Calculated properties

Compound	Functional	Valence offset (film less substrate) [eV]	Conduction offset (film less substrate) [eV]
CsBr (110) (Pm3̄m)/HfS₂ (0001) (P3̄m1)	r²SCAN+rVV10 with HSE06 band edges	0.400	4.12
MgSiAs₂ (110) (I4̄2d)/SrZnO₂ (101) (Pnma)	r²SCAN+rVV10 with HSE06 band edges	1.47	-0.628
SiO₂ (001) (P4₁2₁2)/C (100) (Fd3̄m)	r²SCAN+rVV10 with HSE06 band edges	-2.91	-0.662
SnO₂ (100) (P4₂/mnm)/Ag₂SO₄ (011) (Fddd)	r²SCAN+rVV10 with HSE06 band edges	-0.300	-0.610
P-3m1 CaMg2Bi2(0001) on P63/mmc MoTe2(0001)	r²SCAN+rVV10 with HSE06 band edges	1.62	0.978
KBiS₂ (101̄1) (R3̄m)/CaZn₂P₂ (101̄1) (P3̄m1)	r²SCAN+rVV10 with HSE06 band edges	-1.27	-1.07
P63/mmc BaAgP(10-10) on I-42m Cu2HgSiTe4(001)	r²SCAN+rVV10 with HSE06 band edges	0.713	0.755
La₂Zr₂O₇ (110) (Fd3̄m)/CuI (110) (F4̄3m)	r²SCAN+rVV10 with HSE06 band edges	-2.22	0.771